Calculated properties

1. Cu2ZnSnS4 (C2): GW (G0W0 from r²SCAN) computed band gap 0.73 eV
2. BaBi intermetallic (P6_3/mmc, #194): MACE-MPA-0 (machine-learned potential) shear modulus (Hill average) 13.54 GPa, Young's modulus (Hill average) 34.44 GPa, elastic constant C11 45.68 GPa, elastic constant C12 24.95 GPa, elastic constant C13 10.65 GPa, elastic constant C33 44.53 GPa